DFT results

r2SCAN run on elemental ruthenium (P63/mmc, No. 194), cleavage fracture on a (0001) plane decorated with Fe_Ru substitutional defects, Γ_Fe = 3.95 nm⁻² (1 per 4 primitive 2D cells), cell charge q = 0, cleaved between atomic planes spaced by 2.13 Å finished: cleavage stress σ at an opening of 0.25 Å (unrelaxed) = 30.2 GPa, cleavage stress σ at an opening of 0.45 Å (unrelaxed) = 36.7 GPa, cleavage stress σ at an opening of 0.54 Å (unrelaxed) = 37.2 GPa, cleavage stress σ at an opening of 0.65 Å (unrelaxed) = 36.7 GPa, cleavage stress σ at an opening of 0.9 Å (unrelaxed) = 32.3 GPa, cleavage stress σ at an opening of 1.4 Å (unrelaxed) = 20.4 GPa